First-principles data

Q: What does PBEsol+D3(BJ) give for a freestanding sheet of cadmium(II) chloride (space group P-4m2, tetragonal) (layer count 4)?
A: The cleavage energy is 0.38 J/m².

Task: estimate the SCAN result for rutile vanadium(IV) oxide (space group P42/mnm, tetragonal).
Answer: density of states within about 0.4 eV of the Fermi level 0.442 states/eV per atom, spin polarisation near the Fermi level 98.99 % and largest spin moment on one atom 1.111 μB

Task: estimate the PBEsol result for CdMgCs2Br6 (space group P-3m1, trigonal).
Answer: volume 32.8 Å³ per atom

Q: What does PBE give for Ga2PtPd5 (space group I4/mmm, tetragonal)?
A: The formation energy is -0.44 eV per atom.

Task: estimate the r2SCAN result for CaC2-type yttrium dicarbide (100) (slab thickness = 5.4 Å).
Answer: density of states within about 0.2 eV of the Fermi level 0.364 states/eV per atom

Q: What does rev-vdW-DF2 give for Ru6ThLaB4 (space group P6/mmm, hexagonal)?
A: The density of states within about 0.4 eV of the Fermi level is 0.699 states/eV per atom.

Q: What does PBEsol give for ZrTi2Si3O12 (space group P1)?
A: The formation energy is -2.98 eV per atom.

Task: estimate the LAK result for KNb4O5F (space group P4/mmm).
Answer: density of states within about 0.4 eV of the Fermi level 0.180 states/eV per atom

Task: estimate the PBE result for orthorhombic AgCsCl2.
Answer: formation energy -1.26 eV per atom

Q: What does LAK give for TiZrH4 (space group C2/m, monoclinic) (remark: doubtful: the average over energy may be far from the value at the Fermi level itself, and can even change the other way)?
A: The density of states within about 0.4 eV of the Fermi level is 0.316 states/eV per atom.

Task: estimate the PBE result for Cu2CdSnO4 (space group P312) (remark: doubtful).
Answer: density of states within about 0.4 eV of the Fermi level 0.173 states/eV per atom

Q: What does PBEsol give for WSiC2 (010) (space group Pmn21, orthorhombic) (slab thickness = 6.6 Å)?
A: The work function is 4.49 eV.

Q: What does PBE give for a Fe-on-Al substitution (Fe_Al) in Al2Li3 (space group R-3m, rhombohedral) (+1% (0001) biaxial strain ({111} of the parent cubic lattice), 1 out of 14 replaced)?
A: The density of states within about 0.4 eV of the Fermi level is 0.305 states/eV per atom, the spin polarisation near the Fermi level is -20.02 %, the net spin moment of the cell is 2.482 μB and the largest spin moment on one atom is 2.345 μB.

Task: estimate the PBE result for ZnMgO2 (11-20) (space group R3m, rhombohedral) (slab thickness = 4.9 Å).
Answer: electron affinity 3.44 eV

Q: What does PBEsol give for a neutral vacancy on the Na sublattice (V_Na) (10-fold site) in MnNa4N2S (space group P4/mmm, tetragonal) (32-atom simulation cell)?
A: The largest shift of a host atom is 1.209 Å.

Q: What does PET-OMat-S (machine-learned potential) give for VTa2C3 (space group Immm, orthorhombic)?
A: The lowest optical phonon at the zone centre (negative if imaginary) is 86.92 cm⁻¹.

Task: estimate the PBE result for a freestanding sheet of CdI2-type hafnium disulphide (layer count 3).
Answer: electron effective mass 0.42 electron masses

Q: What does PBEsol+D3(BJ) give for cubic potassium tetrahydroborate (110) (space group F-43m, cubic) (slab thickness = 9.4 Å) (remark: doubtful: it includes the strain energy of another functional's geometry)?
A: The surface energy is 0.36 J/m².

Task: estimate the PBE result for ZnNiCaP2 (space group I-4m2, tetragonal).
Answer: density of states within about 0.2 eV of the Fermi level 0.452 states/eV per atom

Task: estimate the optB88-vdW result for Pt2HfSeS4Te (space group Cm, monoclinic).
Answer: energy of mixing from HfPt2Se5Te and HfPt2S5Te in the Cm structure -18.71 meV/atom

Task: estimate the PET-OMat-S (machine-learned potential) result for orthorhombic platinum monosilicide (010) (slab thickness = 5.5 Å).
Answer: surface energy 1.37 J/m²

Q: What does PET-OMAD-S (machine-learned potential) give for a Sr-on-Ba substitution (Sr_Ba) in Ba3N (space group P63/mcm, hexagonal) (on 1 of 18 sublattice sites)?
A: The substitution energy is -0.15 eV.

Task: estimate the r2SCAN result for the (11-20) surface of wurtzite InN (space group P63mc) (7.1 Å film).
Answer: mean distance to the nearest neighbour 2.103 Å, distance between the film's outermost nuclei 5.396 Å and shortest distance between two atoms 2.067 Å

Task: estimate the PBE result for Cd2Mg4P2ICl5 (space group I4/mmm, tetragonal).
Answer: volume 23.0 Å³ per atom

Task: estimate the PBEsol0 result for Ti3ZrO8 (space group Cm, monoclinic).
Answer: theoretical widest gap near the Fermi level 5.109 eV and theoretical gap between filled and empty levels 5.109 eV

Task: estimate the r2SCAN+D3(BJ) result for neutral interstitial Li (Li_i) in cuprite (dicopper oxide) (O-rich limit, 24-atom supercell).
Answer: formation energy 0.19 eV

Q: What does HSE06@PBE give for a Ca-on-Ba substitution (Ca_Ba) in PbZrBa2O6 (space group Fm-3m, cubic) (on 1 of 8 sublattice sites)?
A: The theoretical widest gap near the Fermi level is 4.110 eV and the theoretical gap between filled and empty levels is 4.110 eV.

Task: estimate the r2SCAN result for Mg5PbTeSSe4 (space group Cm, monoclinic).
Answer: density 3.887 g/cm³, mean distance to the nearest neighbour 2.592 Å, lattice constant a 18.73 Å, lattice constant b 4.267 Å, lattice constant c 8.833 Å and β of the conventional cell 103.2 °

Experiment gives SnO2 (P42/mnm) a formation enthalpy of -2.006 eV/atom (tetragonal, 298 K).
Task: estimate the PBE result for rutile SnO2 (space group P42/mnm).
Answer: formation energy -1.61 eV per atom

Q: What does vdW-DF-C09 give for a (11-20) slab of lithium gallium ditelluride (thickness t ≈ 11 Å (ordered-cell indices), S substitution at the outermost Te sites)?
A: The ionization energy is 5.09 eV.

Task: estimate the PET-OMat-S (machine-learned potential) result for SnMn3 (0001) (space group P63/mmc, hexagonal) (slab thickness = 4.3 Å).
Answer: surface energy 1.20 J/m²

Task: estimate the HSE06@PBE result for AlIn2P2As (space group Cm, monoclinic).
Answer: theoretical band gap 1.39 eV